{"formula": "V4NiPd intermetallic", "sg": "Cmmm, #65", "case": "under biaxial strain of +1.5% in the (001) plane", "xc": "HSE06", "density of states within about 0.2 eV of the Fermi energy [states/eV per atom]": 0.652, "strain energy [meV per atom]": 4.309, "average in-plane stress (tensile positive) [GPa]": 3.510}
{"formula": "iron nickel zinc nitride FeNi2ZnN", "sg": "P4/mmm, #123", "xc": "PBEsol+SOC", "density of states within about 0.2 eV of the Fermi energy [states/eV per atom]": 0.929, "largest local magnetic moment (spin contribution) [μB]": 1.878, "highest atom-resolved orbital moment mL in absolute value [μB]": 0.090}
{"formula": "vanadium aluminum carbide MAX phase", "sg": "P63/mmc, #194", "case": "under biaxial strain of -1.5% in the (10-10) plane", "xc": "HSE06", "density of states within about 0.2 eV of the Fermi energy [states/eV per atom]": 0.419, "strain energy [meV per atom]": 7.091, "average in-plane stress (tensile positive) [GPa]": -6.576}
{"formula": "Mo4W5 intermetallic", "sg": "P-3m1, #164", "case": "shear strain of +1.5% between the [1-100] and [0001] directions", "xc": "HISS+SOC", "density of states within about 0.2 eV of the Fermi energy [states/eV per atom]": 0.283, "strain energy [meV per atom]": 1.898, "stress in shear [GPa]": 2.706}
{"formula": "barium magnesium copper phosphide BaMgCu2P2", "sg": "P-3m1, #164", "case": "under biaxial strain of +0.5% in the (11-20) plane", "xc": "BEEF-vdW", "density of states within about 0.2 eV of the Fermi energy [states/eV per atom]": 0.079, "strain energy [meV per atom]": 0.384, "average in-plane stress (tensile positive) [GPa]": 0.661}
{"formula": "barium silver silicide BaAgSi", "sg": "P63/mmc, #194", "case": "at the lattice parameters of BaCuSi", "xc": "AM05", "density of states within about 0.2 eV of the Fermi energy [states/eV per atom]": 0.589}
{"formula": "sodium platinum boride NaPt3B", "sg": "P6/mmm, #191", "xc": "HSE06", "density of states within about 0.2 eV of the Fermi energy [states/eV per atom]": 0.238}
{"formula": "NbAl", "sg": "P63/mmc", "xc": "MS2", "density of states within about 0.2 eV of the Fermi energy [states/eV per atom]": 0.607, "⟨vF⟩ [10⁵ m/s]": 5.085}
{"formula": "Cu5Au", "sg": "C2/m", "case": "on the lattice of Cu5In", "xc": "PBEsol", "density of states within about 0.2 eV of the Fermi energy [states/eV per atom]": 0.302}
{"formula": "LaNiRuGe2", "sg": "I-4m2", "xc": "TM", "density of states within about 0.2 eV of the Fermi energy [states/eV per atom]": 0.527}
{"formula": "magnesium iron nickel carbide MgFeNi2C", "sg": "P4/mmm, #123", "case": "-1.5% uniaxial strain parallel to [100]", "xc": "PBEsol", "density of states within about 0.2 eV of the Fermi energy [states/eV per atom]": 0.484, "near-EF spin polarization [%]": -13.73, "largest local magnetic moment (spin contribution) [μB]": 0.339, "strain energy [meV per atom]": 2.597, "tension-positive uniaxial stress [GPa]": -5.381}
{"formula": "hafnium tantalum tungsten carbide Hf2TaWC4", "sg": "I4/mmm, #139", "xc": "PBEsol", "density of states within about 0.2 eV of the Fermi energy [states/eV per atom]": 0.280, "GH [GPa]": 218.5, "modulus of elasticity (Hill average) [GPa]": 529.8, "C11 [GPa]": 674.9, "C12 [GPa]": 130.2, "C13 [GPa]": 114.3}
{"formula": "Mg4Pd2GaAl", "sg": "P-6m2", "xc": "AM05", "density of states within about 0.2 eV of the Fermi energy [states/eV per atom]": 0.310}
{"formula": "Pt3Pd", "sg": "Cmmm", "case": "on the lattice of Pt3Cu", "xc": "AM05", "density of states within about 0.2 eV of the Fermi energy [states/eV per atom]": 1.707, "⟨vF⟩ [10⁵ m/s]": 3.498}
{"formula": "Sr2CaAu", "sg": "Amm2", "xc": "HSEsol", "density of states within about 0.2 eV of the Fermi energy [states/eV per atom]": 0.594, "⟨vF⟩ [10⁵ m/s]": 4.055}
{"formula": "ZrIrRhNi intermetallic", "sg": "Pmmm, #47", "xc": "r2SCAN+rVV10", "density of states within about 0.2 eV of the Fermi energy [states/eV per atom]": 0.887, "⟨vF⟩ [10⁵ m/s]": 3.569}
{"formula": "LaSnO", "sg": "P4/nmm", "xc": "HISS+SOC", "density of states within about 0.2 eV of the Fermi energy [states/eV per atom]": 0.192}
{"formula": "Ti3InO", "sg": "Cmmm", "xc": "AM05", "density of states within about 0.2 eV of the Fermi energy [states/eV per atom]": 0.721}
{"formula": "C2MoN2Nb3", "sg": "Pmm2, #25", "xc": "r2SCAN+SOC", "density of states within about 0.2 eV of the Fermi energy [states/eV per atom]": 0.419}
{"formula": "MgSb4Si2Sn", "sg": "I-4, #82", "xc": "r²SCAN", "remark": "doubtful: it relaxed to a cell whose proportions differ from the given one's by over 8%", "density of states within about 0.2 eV of the Fermi energy [states/eV per atom]": 0.288}
{"formula": "manganese iron boride MnFeB2", "sg": "Imm2, #44", "xc": "OFR2", "density of states within about 0.2 eV of the Fermi energy [states/eV per atom]": 0.654, "⟨vF⟩ [10⁵ m/s]": 2.526}
{"formula": "YMoPb intermetallic", "sg": "P4/nmm, #129", "xc": "PBEsol", "density of states within about 0.2 eV of the Fermi energy [states/eV per atom]": 1.032}
{"formula": "strontium ruthenium iridium silicide SrRuIrSi2", "sg": "I-4m2, #119", "xc": "MS2", "density of states within about 0.2 eV of the Fermi energy [states/eV per atom]": 0.459}
{"formula": "Ag3Ga intermetallic", "sg": "Pm-3m, #221", "xc": "optPBE-vdW", "density of states within about 0.2 eV of the Fermi energy [states/eV per atom]": 0.340, "⟨vF⟩ [10⁵ m/s]": 10.57}